Task: estimate the r²SCAN result for Co47BeSi23B (Pm).
Answer: maximum local magnetic moment 1.25 μ_B, magnetization 0.55 T, spin polarization ratio at the Fermi energy (absolute value) 33 % and FM stabilisation energy against the most favourable competing order 8 meV per magnetic atom

Q: What does r²SCAN give for a double half-Heusler Ti2FeNiSb2(110) slab?
A: The semilocal IP is 4.42 eV and the CBM depth below vacuum (semi-local functional) is 3.66 eV.

Task: estimate the r²SCAN result for a TiPt2Cd(001) slab (I4/mmm).
Answer: vacuum work function 4.25 eV

Q: What does r²SCAN give for Er5OsGe3 (P63/mcm) (remark: 4f moments left out)?
A: The net magnetization is 0.00 μB/atom.